Calculated properties

When Sn substituting for Ga (site 2 of 3) in Ca2Au3Ga4Al (C222) (1 in 12) is calculated with DFT-r2SCAN, the ΔE_sub is 0.3 eV.

When a C_N center (site 2 of 3) in Ti8N4O (P-4m2) (1 out of 8) is calculated with rMS-RPBEl (remark: doubtful: it includes the strain energy of another functional's geometry), the ΔE_sub is 1.3 eV.